Calculated properties

Q: What does HSE06 give for SnPb3F4Br4 (space group Cm)?
A: The calculated band gap is 3.33 eV.

Task: estimate the evGW0@r²SCAN result for Cd2PbHgSTe3 (space group Pm).
Answer: calculated band gap 1.00 eV

Q: What does PBEsol give for Ga3Al2PAs4 (space group R3m)?
A: The volume is 22.2 Å³/atom.

Q: What does PBEsol give for MgLaCuGa (space group F-43m)?
A: The density of states within about 0.2 eV of the Fermi level is 0.454 states/eV per atom, the mean Fermi velocity is 6.116 10⁵ m/s, the shear modulus (Hill average) is 28.09 GPa, the Young's modulus (Hill average) is 73.64 GPa, the elastic constant C11 is 98.54 GPa and the elastic constant C12 is 48.04 GPa.

Q: What does PBEsol give for Sn2Si7Ge (space group Cm)?
A: The highest zone-centre vibration of the computed cell is 485.8 cm⁻¹ and the energy of mixing from SnSi4 and SnGe4 in the C2/m structure is 6.462 meV/atom.

Task: estimate the PBEsol result for MgRuCuSn (space group F-43m).
Answer: elastic constant C44 81.62 GPa, Drude plasma energy (mean over directions) 5.834 eV, resistivity times mean free path, ρλ (mean over directions) 9.678 10⁻¹⁶ Ω m² and Poisson's ratio (Hill average) 0.383

Task: estimate the PBEsol result for Ba3Ca3BiSb2H3 (space group R32).
Answer: formation energy -0.84 eV/atom

Task: estimate the PBEsol0 result for Pb5CdSe3Te3 (space group P3m1).
Answer: calculated band gap 1.36 eV

Q: What does PBEsol give for Si2CN4 (space group Aea2) (+1.2% strain applied along the [100] axis)?
A: The energy relative to the unstrained cell is 0.797 meV/atom and the uniaxial stress, positive in tension is 1.607 GPa.

Task: estimate the r2SCAN result for MoAuZn (space group P4mm).
Answer: density of states within about 0.2 eV of the Fermi level 0.580 states/eV per atom, Drude plasma energy (mean over directions) 5.668 eV, Drude plasma energy (in the basal plane) 6.123 eV, Drude plasma energy (along c) 4.624 eV, resistivity times mean free path, ρλ (mean over directions) 9.764 10⁻¹⁶ Ω m² and resistivity times mean free path, ρλ (in the basal plane) 8.474 10⁻¹⁶ Ω m²

Q: What does r2SCAN give for TlSbTeO6 (space group P312) (ε_biax = -2% in the (0001) plane)?
A: The volume is 16.4 Å³/atom.

Q: What does PBEsol give for InGa6N7 (space group R3m)?
A: The calculated band gap is 0.70 eV.